compound, symmetry, system, theory, volume [A^3/atom]
Ta₃CN₂, Amm2, +1.5% equibiaxial strain in (010), PET-OMAD-S (machine-learned potential), 12